At the r2SCAN+rVV10//rev-vdW-DF2 level, the reaction MoCp(CO)2(NO)* → Mo(CO)2(NO)* + (Cp)* on Mo(110) precovered with 4.6 H per nm² (1.75 nm² cell) (remark: the same calculation in rev-vdW-DF2 missed its lab check on clean surfaces' barriers; DFT didn't follow the whole path; the clean surface's value is doubtful) shows a change in transition-state energy from the clean surface, with both energies relative to the gas of 0.07 eV.

According to optB88-vdW//rev-vdW-DF2, the step BH<sub>3</sub>* + Cl* → BH<sub>2</sub>* + HCl* on Rh(111) with a preadsorbed Cl coverage of 4.0 nm⁻² (slab area 1.01 × 10⁻¹⁴ cm² per cell) (remark: the same calculation in rev-vdW-DF2 missed its lab check on clean surfaces' barriers; only an estimate, as no saddle converged; the clean surface's value is doubtful; the top lies below the separated reactants or products) has a change in transition-state energy from the clean surface, with both energies relative to the gas of 0.00 eV.

According to optB88-vdW//rev-vdW-DF2, the reaction Ru(C2H5)Cp(CO)2* + O* → Ru(C2H5)Cp(CO)* + CO2* on Ru(0001) precovered with 7.5 O per nm² (slab area 1.59 × 10⁻¹⁴ cm² per cell) (remark: the same calculation in rev-vdW-DF2 missed its lab check on clean surfaces' barriers; the clean surface's value is doubtful; the barrier may be too low, as DFT didn't follow the whole path; the clean surface's cell may differ in width) has a change in transition-state energy from the clean surface, with both energies relative to the gas of 1.70 eV.

According to RPBE//rev-vdW-DF2, the step CH<sub>3</sub>OH* + Cl* → CH<sub>3</sub>O* + HCl* on Ir(111) with a preadsorbed Cl coverage of 7.8 nm⁻² (slab area 1.03 × 10⁻¹⁴ cm² per cell) (remark: the barrier may be too high, as the path starts above the reactants' lowest state; the layer rearranges into a higher form than its reference, and a lower one may exist; the search may have missed a lower arrangement of the layer; it binds differently on the clean surface) has a change in transition-state energy from the clean surface, with both energies relative to the gas of 1.19 eV.

According to r2SCAN+rVV10//rev-vdW-DF2, the reaction Al(acac)* → Al* + acac* on Al-terminated θ-CuAl2(001) precovered with 10.9 O per nm² (1.46 nm² cell, acac: acetylacetonate) (remark: the same calculation in rev-vdW-DF2 missed its lab check on clean surfaces' barriers; the layer has a lower arrangement that the search missed; the saddle has no imaginary mode on a rigid slab; the surface itself rearranges; counts from the reactant's rearranged layer; the top may be too high, as its layer is in a higher form than the reactant's; may include a further rebuilding of the surface; the barrier may be too low, as DFT didn't follow the whole path) has a change in transition-state energy from the clean surface, with both energies relative to the gas of 0.30 eV.